Ga8 S3 Se4 Te1 (space group P3m1, #156), neutral Ga-on-Se antisite defect (site 2 of 4), supercell size: 48 atoms | rVV10 (remark: doubtful: the moment doesn't fit the electron count, so bands are partly filled on this k-mesh) | total magnetic moment per cell 0.636 μ_B | largest local spin magnetic moment μ_spin 0.086 μ_B
Ni1 O1 (space group R-3m, #166), Hf substituting for Ni, 1 out of 14 | mBEEF (remark: doubtful: the moment doesn't fit the electron count, so bands are partly filled on this k-mesh) | total magnetic moment per cell 1.576 μ_B | largest local spin magnetic moment μ_spin 1.528 μ_B
Ba2 Fe1 O6 Ta1 (space group Fm-3m, #225), Sn substituting for Fe, 1 out of 4 | PBEsol (remark: not the ground state) | total magnetic moment per cell 14 μ_B | largest local spin magnetic moment μ_spin 3.807 μ_B
bridgmanite (MgSiO3) (space group Pnma), Ti substituting for Mg, 1 in 8 | MVS | total magnetic moment per cell 2.001 μ_B | largest local spin magnetic moment μ_spin 1.634 μ_B
rock salt BaO (space group Fm-3m, #225), Hf substituting for Ba, 1 out of 16 | PBEsol (remark: doubtful) | total magnetic moment per cell 0.444 μ_B | largest local spin magnetic moment μ_spin 0.013 μ_B
LiGaI4 (space group I-4), neutral Li vacancy, 48-atom cell | r²SCAN+D3(BJ)-ATM | total magnetic moment per cell 1 μ_B | largest local spin magnetic moment μ_spin 0.103 μ_B
O12 V1 Y6 (space group R-3, #148), neutral O vacancy (next to 4 Y), supercell size: 38 atoms | HSE06 | total magnetic moment per cell 0.000 μ_B | largest local spin magnetic moment μ_spin 0.000 μ_B
Ca3ZnO4 (space group Pmn21), N substituting for O (site 3 of 3), 1 in 16 | PBEsol+D3 | total magnetic moment per cell 1 μ_B | largest local spin magnetic moment μ_spin 0.793 μ_B